Simulation summary

PET-OMat-S (machine-learned potential) gives Cs2Li2NiPdSe4 (Pmm2) a heat of formation of -0.73 eV/atom. SevenNet-0 (machine-learned potential) gives K2NaUI6 (Fm-3m) a heat of formation of -1.29 eV/atom. DFT (r2SCAN) gives Nb2PtPd3 (Pmm2) a heat of formation of -0.54 eV/atom. DFT (PBEsol) predicts that Pb2MgSnS4 (R-3m) has a heat of formation of -0.73 eV/atom.